DFT results

Crystal; Space group; Case; Method; Remark; Electron effective mass [m_e]; observed
Pb3STeSe; No. 12; -2.4% biaxial strain in the (100) plane; r2SCAN; -; 0.15; -
ordered Mg0.25Cd0.75Te0.25Se0.75; No. 160; -; LDA; -; 0.08; -
ordered Sn1.5Ge1.5Cl8; No. 1; +4.5% uniaxial strain along [100]; HSE06; -; 1.20; -
C6H12N2S4; No. 2; at 1 GPa; HSE06+D3(BJ); doubtful; 0.58; -
ordered Mg0.125Cd0.75Zn0.125S; No. 111; -; PBEsol; -; 0.15; -
urea (CH4N2O); P-421m; -; HISS; -; 0.80; -
HgGa2Te2Se2; No. 1; -; HSE03; -; 0.13; -
ScGaH4F2; No. 139; -; EV93; doubtful; 0.83; -
Hg3PbS2Se2; Cmm2; -; r2SCAN; -; 0.34; -
HfSi2O6; No. 21; at 20 GPa; r2SCAN; -; 0.83; -
4H-zinc sulfide; -; -; r2SCAN; -; 0.19; ZnS (hexagonal (C6v)): electron mass 0.28 m_e (single crystal)
Bi4S3Te3; Cm; -3% biaxial strain in the (0001) plane; LDA; -; 0.19; -
Pb4H6Cl10Si4; No. 2; -; rVV10; -; 0.71; -
NaAlAg2Cl6; No. 146; at 6 GPa; HSE06; -; 0.36; -
barium metasilicate (BaSiO3); No. 19; at 6 GPa; PBEsol; -; 0.41; -
ordered Cd0.5Hg0.25Zn0.25S; No. 6; -1.5% biaxial strain in the (001) plane; GLLB-SC; -; 0.15; -
Ga2Se2Te; No. 109; -0.5% biaxial strain in the (100) plane; HSE06; doubtful; 0.39; -
BaCaSbH; P63mc; -; optB88-vdW; -; 1.05; -
calcium carbide (CaC2); No. 139; -3.6% biaxial strain in the (110) plane, other dimensions held; PBEsol; doubtful; 0.38; -
C16H20Te2; P-1; -; v2-sregTM; doubtful; 2.06; -
Y5Ga3N8; No. 21; on the lattice of Sc5Ga3N8; r2SCAN; -; 0.35; -
Ga2Al3BAs6; No. 8; -1.2% biaxial strain in the (010) plane; r2SCAN; -; 0.23; -
magnesium chloride (MgCl2); -; 2D sheet, -0.5% biaxial strain in its plane; HSE06; -; 0.41; -
GaAl4N5; Imm2; -; N12; doubtful; 0.38; -
CuCNS; No. 186; -; GLLB-SC; doubtful; 0.83; -
Ba3ZrTi2O9; No. 38; +1% biaxial strain in the (001) plane; AK13; -; 0.96; -
alpha-SrSiO3; C2/c; -0.5% biaxial strain in the (010) plane; PBEsol; -; 0.45; -
ordered YGa2Al0.5In0.5N4; No. 38; -; TASK; -; 0.24; -
Ag3BrI2; Imm2; -; PBEsol; -; 0.16; -
C4H10N2S4; No. 14; +1.5% shear strain between [010] and [001]; HSE06+D3(BJ); -; 1.22; -
LaBiSc2O6; Pmn21; -; r2SCAN; doubtful; 1.14; -
ordered Rb0.5K0.5PbSb; No. 156; -; r²SCAN+SOC; doubtful: the gap is so narrow that the bands may be inverted; 0.20; -